Computed values

According to RPBE, a 3-atom Co cluster on bare TiN(100) (lowest form found, unreacted with the surface) (remark: the same calculation in r2SCAN+rVV10 missed its lab check) has a cluster binding energy per atom vs. separated adatoms on the surface (positive = bound) of 0.78 eV, an energy to remove one atom from the cluster as an isolated adatom of 1.06 eV, a formation energy per metal atom (reference: bulk metal) of 1.72 eV and a mean adsorption energy per atom relative to free atoms (positive = exothermic) of 2.63 eV. According to r2SCAN+rVV10, polar orthorhombic (Pca21) Hf0.5Zr0.5O2 with Te on 12.5% of the cation sites (stress-free, one quasi-random Hf14Zr14Te4O64 cell, single domain, axis 1 the long one and 3 along the polarization as counted from fluorite) (remark: not checked against measurements; functionals disagree widely) has a piezoelectric stress coefficient e33 of -0.79 C m⁻². At the r2SCAN level, a free-standing 2.99 nm thick (0001) film of Ru [P63/mmc] (14 atomic layers, with 7.9 N atoms/nm² adsorbed in an ordered layer on the top face, 300 K, current along [1-100]) (remark: not checked against measurements) shows a ballistic conductance per unit width at E − EF = -0.2 eV of 49.5 G₀/nm, a ballistic conductance per unit width at E − EF = -0.1 eV of 50.8 G₀/nm, a ballistic conductance per unit width at E − EF = +0.1 eV of 51.4 G₀/nm and a ballistic conductance per unit width at E − EF = +0.2 eV of 52.6 G₀/nm. According to transition-state theory on HSE06-D3(BJ)//r2SCAN+rVV10, the reaction O-H* + YCp3 → O-Y(C5H5)2* + CpH (first ligand exchange) on hydroxylated α-cristobalite SiO₂(101) with 4.9 single silanols per nm² (1.63 nm² surface cell) (remark: r2SCAN+rVV10 missed its lab check on barriers; the products lie above the transition state) has a log10 of the rate constant in s⁻¹ from the adsorbed state at 100 °C of 4.8, a log10 of the rate constant in s⁻¹ from the adsorbed state at 200 °C of 6.5, a log10 of the rate constant in s⁻¹ from the adsorbed state at 300 °C of 7.6 and a log10 of the rate constant in s⁻¹ from the adsorbed state at 400 °C of 8.4. At the transition-state theory on r2SCAN+rVV10 level, the reaction [C2H3O2]* + MoCl5 → Cl* + [C2H3O2]MoCl4* at a full inhibitor layer of acetic acid (bound by AcOH + OH* → C2H3O2* + H2O; 3.8 per nm²), less one molecule per cell, on amorphous-like RuO₂ layer on Ru(0001) with 3.8 surface OH per nm² (modelling Ru's native oxide) (A = 1.57 nm², P = 10 Pa) (remark: not checked against measurements; one patch of a glass that a learned potential made; other bonds change too; the product can fall back, so it assumes a further step that takes 1 s; the reference layer relaxed to a lower form; with estimated vibrations) shows a log10(r_net / s⁻¹) per site at 250 °C, competing reactions neglected of 4.1, a log10(r_net / s⁻¹) per site at 400 °C, competing reactions neglected of 3.2 and a log10(r_net / s⁻¹) per site at 550 °C, competing reactions neglected of 0.0. According to rev-vdW-DF2, a single O_Si defect in the first atomic layer of Ni/Si-terminated NiSi(010) (c > a > b cell setting, O does not stay on the site when relaxed) (remark: this method missed its lab check on pure metals; a host atom moved far off its site) has a substitutional formation energy E_f (μ_O from gaseous H₂O minus H₂, μ_Si from bulk solid Si) of 0.86 eV and a ΔE_seg (this site minus the equivalent site at 5.0 Å depth) of -2.21 eV. At the LAK + Boltzmann transport with a constant mean free path level, In₂AuNa [Cmcm] (after r2SCAN structural relaxation, unit cell with a < c < b) (remark: the same calculation in r2SCAN missed its lab check; the mean Hall coefficient's sign depends on the scattering that is assumed) shows a 295 K Hall concentration (unsigned, from the mean Hall coefficient) of 12.5 ×10²² cm⁻³ and a Hall mobility per nm of mean free path at 295 K of 0.263 cm2/V·s. According to transition-state theory on HSE06-D3(BJ)//r2SCAN+rVV10, the reaction O-H* + Hf(NEtMe)4 → O-Hf(NEtMe)3* + HNEtMe (Hf(NEtMe)4 = tetrakis(ethylmethylamido)hafnium) at a full inhibitor layer of bis(dimethylamino)dimethylsilane (bound by SiMe2(NMe2)2 + H* → SiC4H12N* + C2H7N; 1.7 per nm²), less one molecule per cell, on amorphous HfO₂ with 6.7 OH/nm² (A = 1.19 nm², P = 10 Pa) (remark: not checked against measurements; one patch of a glass that a learned potential made; other bonds change too; with estimated vibrations) has a log10 of the reverse rate constant in s⁻¹ at 250 °C of 13.0 and a log10 of the reaction probability per impingement at T = 250 °C of 0.0. At the r2SCAN level, an O vacancy near the interface of amorphous HfO2 on amorphous Al2O3 (3.0 Å into the amorphous HfO2 from interface 2, at a site bonded to 2 Hf, Fermi level at the VBM of amorphous HfO2, against O2 molecules) (remark: one site in one model; not checked against measurements) shows an E^f (q = +1) of 3.48 eV and an E^f (q = 0) of 6.96 eV. According to r2SCAN, a Ga vacancy with added H near the interface of amorphous SiO2 on amorphous InGaZnO4 (model 2) (d_int = 2.4 Å (in a-InGaZnO₄, from interface #1)) (remark: one site in one model; this method missed its lab check) has an O-H bond length, charge state +2 of 0.987 angstrom, an ωe of the O-H stretch, charge state +2 of 3349 cm-1, an anharmonic O-H stretch wavenumber, charge state +2 of 3059 cm-1, a harmonic O–deuterium stretch wavenumber, q = +2 of 2438 cm-1 and a ν_anh(O-D), charge +2 of 2286 cm-1. According to r2SCAN ΔSCF on r2SCAN+rVV10 geometries, a Hf atom (bonded to H and 4 Br) of intact adsorbed HfBr4 on H:Si₀.₅Ge₀.₅(100)-(2×1) with both atoms of every dimer singly H-terminated (surface coverage 0.82 nm⁻²) (remark: not checked against measurements; one random arrangement of the alloy; less sure, as electrons probably drifted into a level that the hole pulls down; less sure for a transition metal in a compound) has a Hf 4f7/2 CLS relative to Hf coordinated to 4 Br in an isolated HfBr₄ molecule of -1.76 eV and a final-state term of ΔBE(Hf 4f7/2) vs. gas-phase HfBr₄ (reference Hf bonded to 4 Br) of -1.40 eV. According to r2SCAN+rVV10, single Sb atom on freestanding 1H-MoS₂ monolayer with two adjacent S column vacancies (four S atoms missing) (remark: this method missed its lab check) has a binding strength at the deepest site, measured from the isolated atom (positive if bound) of 3.29 eV, an ETS − E_free atom for penetration through the sheet of -0.63 eV, a most favourable site energy per Sb atom relative to bulk Sb of -0.50 eV, an energy change on moving one Sb atom from the bulk to the transition state for crossing the sheet of 2.16 eV, a most favorable site energy, adatom on the perfect sheet as reference of -3.01 eV and an energy change from an adatom on the pristine sheet to the transition state for crossing the sheet of -0.36 eV. At the r2SCAN+rVV10 level, a parallel bilayer of SnS2 on GaS with its upper layer shifted 5/12 of the cell's long diagonal from AbbA AbC stacking (sites lettered from the bottom, anions in capitals, strained to a common lattice, AbbA BcA is at 1/3) (remark: not checked against measurements) shows a stacking energy relative to AbbA BcA of 8.05 meV per unit cell, an interlayer spacing d (between the facing atomic planes) of 3.208 angstrom and a potential step ΔV (upper minus lower vacuum) of -24.5 mV. At the LAK ΔSCF on r2SCAN geometries level, a Zn atom (neighbours O at 2.01, 2.04, 2.05 and 2.33 Å; H at 1.64 Å; nearest metal Zn at 2.67 Å; 1.64 Å from the defect) at interstitial H (charge -1; as H on metal; nearest metals Zn at 1.6 Å, Zn at 1.7 Å, Zn at 2.7 Å, Zn at 3.0 Å and Zn at 3.0 Å) in amorphous In-Ga-Zn oxide (In:Ga:Zn = 1:3:6) (remark: not checked against measurements; a learned potential made the glass; usually not the lowest form at this charge; without the cell's charged background, about 0.2 eV higher per unit of positive charge) shows a Zn 2p core-level binding energy shift relative to the Zn average in the defect-free film of 0.37 eV. According to dielectric-dependent range-separated hybrid r2SCAN, Co interstitial within a freestanding 1T-PtSe₂ monolayer has a thermodynamically stable charge state with the Fermi level at mid-gap of 0.00 e, a largest stable q (signed) of 1 e and a q_min (stable charge states) of -1 e. According to HSE06 ΔSCF on r2SCAN geometries, a Zn atom (with a share of the trapped electrons; neighbours O at 1.97, 2.02 and 2.18 Å; nearest metal Zn at 2.45 Å; 1.6 Å from the defect) at an O vacancy holding one H (charge -1; as H on metal; the missing O was bonded to 1 Ga and 3 Zn; nearest metals Zn at 1.5 Å, Zn at 1.6 Å, Zn at 1.8 Å, Zn at 2.0 Å and Zn at 3.3 Å) in amorphous Ga-Zn-O with Ga:Zn = 1:2 (remark: not checked against measurements; a learned potential made the glass; metals trap two of the electrons, and in HSE06 such forms are almost never as stable as charge +1; without the cell's charged background, about 0.2 eV higher per unit of positive charge) has a Zn 2p core-level binding energy shift relative to the Zn average in the defect-free film of 0.18 eV. At the r2SCAN+rVV10 level, a 5-atom W cluster on bare AlN(10-10) (lowest heaped or upright form) shows a shortest W-W internuclear distance in the cluster of 2.31 angstrom, a shortest adsorbate–N(surface) distance of 1.97 angstrom, a Bader net charge on the supported cluster (positive = electron-deficient) of 0.31 e, a net Hirshfeld spin moment of the cluster of 1.3 μB and a cluster–support adhesion energy, E_adh (gas-phase cluster fixed in the adsorbed geometry as reference, positive for binding) of 8.24 eV. At the PBEsol on rescaled r2SCAN geometries level, an interstitial boron atom paired with a substitutional sulfur atom on the copper site in Cu [Fm3̄m] (supercell: 108 sites, separation: 3.45 Å, shared host neighbors: none, Cu neighbors of B: 6) (remark: not checked against measurements; the lone B has another site of nearly the same energy) shows a binding energy (positive for attraction) of -0.003 eV. At the PBE0-D3(BJ)//ωB97X-D3(BJ) level, the loss of Cl⁻ from SbFCl₂ on gas-phase electron attachment to leave neutral SbFCl (remark: not checked against measurements) shows a reaction threshold energy from thermochemistry at 0 K of -0.04 eV. According to DD-r2SCAN, interstitial F next to interstitial H in monoclinic ZrO2 [P21/c] (in its lowest form at each charge) (remark: the pair may not be bound; not checked against measurements) has a trace of the relaxation volume tensor for q = -2, EF at the VBM of 6.9 Å^3, a relaxation volume ΔV_rel of the -2 charge state, Fermi energy at the conduction band edge of 6.2 Å^3, a dE_f/dε_∥ ((001) biaxial strain, tension positive, charge state -2, EF = E_VBM) of -73 meV/% and a dE_f/dε (uniaxial stress ∥ [100], tensile ε > 0, q = -2, EF = E_VBM) of -86 meV/%. At the HSE06 level, t-phase HfO₂ (P42/nmc) doped with 3.12% Al (cation-site basis) and 1.56% F (anion-site basis) (fully relaxed, single Hf₃₁AlO₆₃F SQS) (remark: the same calculation in r2SCAN+rVV10 missed its lab check; the tetragonal cell is distorted, and is tetragonal only on average; functionals disagree widely) shows a mean strain-clamped static permittivity, electronic plus ionic of 26.2, a minimum principal static dielectric constant (clamped, constant strain) of 17.7, an intermediate principal clamped static permittivity ε^S of 30.3 and an ε_max^S (static, largest principal value) of 30.6. At the ωB97M-V//ωB97X-D3(BJ) level, the fragmentation of gaseous BeBr₂⁺ to BeBr⁺ and a neutral Br atom (remark: not checked against measurements) shows a dissociation energy at 0 K of 2.16 eV. According to PBE0-D3(BJ)//ωB97X-D3(BJ), the gas-phase EI fragmentation pathway SiH₂ClI + e⁻ → SiHClI + H⁺ + 2e⁻ (remark: not checked against measurements) has a reaction threshold energy from thermochemistry at 0 K of 17.21 eV. According to LAK on r2SCAN geometries, an O atom (bonded to 1 In and 2 Zn at 1.92 to 2.33 Å) in amorphous InGaZnO4 (cooled at 3 K/ps) (defect-free, quenched sample 2) (remark: such values missed their lab check; a learned potential made the glass) has a NQCC C_Q for ¹⁷O of 1.55 MHz. At the ωB97X-D3(BJ) level, gaseous InHEt2⁺ (doublet, cation of: diethylhydridoindium) shows an In Hirshfeld charge of 0.74 e, a Hirshfeld atomic charge of the terminal H on the In centre of -0.07 e, a least positive Hirshfeld charge on one ethyl ligand of 0.04 e, a most positive Hirshfeld charge on one ethyl ligand of 0.29 e, a Hirshfeld spin population on the In atom of 0.15 and a Hirshfeld spin population of the monatomic H ligand on the central In of 0.02. According to r2SCAN on HSE06 geometries, interstitial H in BN [F-43m] (charge 0, spin 1/2, about C3v symmetry, nucleus: N with 4 B at 1.51 to 1.57 Å, 1.51 Å from the atom with the most spin, mean of 3 alike) has a ¹⁴N quadrupole coupling constant e²qQ/h of 0.78 MHz and a Voronoi atomic spin population ρ of 0.011 electrons. According to r2SCAN + Boltzmann transport with a constant relaxation time, InPdLi₂ [F4̄3m] (geometry optimized at the r²SCAN level) (remark: this method missed its lab check on Hall coefficients for a constant mean free path; the mean Hall coefficient's sign depends on the scattering that is assumed) has an ordinary Hall effect (OHE) coefficient at 295 K (weak field, negative for electrons) of 0.625 ×10⁻¹⁰ m³/C. At the transition-state theory on rev-vdW-DF2//r2SCAN+rVV10 level, the reaction CH3* + H* → CH4(g) (recombinative desorption) at two bonded surface atoms (Al-CH3 and N-H) on otherwise clean GaN(10-10) (1.32 nm² cell) (remark: r2SCAN+rVV10 missed its lab check on barriers) shows a log10 k (k in s⁻¹) at 700 °C of 3.9, a log10 k (k in s⁻¹) at 900 °C of 5.5 and a log10 k (k in s⁻¹) at 1100 °C of 6.6. According to RPBE//rev-vdW-DF2, the reaction Ti(N(CH3)2)2Cl2(g) + 2 SiCl4(g) + 4 H2(g) → TiSi2(s) + 2 CH3NCH2(g) + 10 HCl(g) (remark: this method missed its lab check, putting depositions too far uphill) has an electronic reaction energy ΔEr of 9.53 eV, a reaction free energy ΔG(T = 200 °C, pi = 1 bar for each gas) of 5.62 eV, a reaction free energy ΔG(T = 300 °C, pi = 1 bar for each gas) of 4.88 eV and a reaction free energy ΔG(T = 400 °C, pi = 1 bar for each gas) of 4.14 eV. According to r2SCAN+rVV10//rev-vdW-DF2, the reaction MoO(Cp)* → Mo(Cp)* + O* on Mo(321) (remark: this method puts whole depositions too far uphill) has a ΔE_rxn (species adsorbed separately) of -0.05 eV. At the r2SCAN + dilute-defect thermodynamics level, Re vacancy in Al6Re [Cmcm] (remark: this method missed its lab check on diffusion in compounds) shows an effective formation energy at 300 °C in the stoichiometric crystal of 1.17 eV, an effective formation energy at 300 °C with 0.2 at.% excess Al of 0.10 eV and an effective formation energy at 300 °C with 0.2 at.% excess Re of 2.84 eV. According to r2SCAN ΔSCF on HSE06 geometries, the mean line of the regular O atoms inside the amorphous Al2O3 in a stack of amorphous Al₂O₃ capped with amorphous ZrO₂ (remark: one small model of the interface; includes this model's interface dipole) has an EB − ⟨EB⟩ for O 1s (average taken inside the amorphous ZrO₂) of 0.94 eV.